## SrAuTeO6 (C2)
r2SCAN meta-GGA results
pressure derivative of the band gap: 1.2 meV/GPa
calculated change in band gap per unit volumetric strain: -0.10 eV
calculated a_V (lowest direct gap): -0.21 eV
log-log slope of magnetic moment versus volume: 0.06
bulk modulus B: 85.5 GPa

## CaFeOSe (Pnma)
r2SCAN meta-GGA results
pressure derivative of the band gap: 0.8 meV/GPa
calculated change in band gap per unit volumetric strain: -0.05 eV
calculated a_V (lowest direct gap): 0.04 eV
log-log slope of magnetic moment versus volume: 0.13
bulk modulus B: 63.4 GPa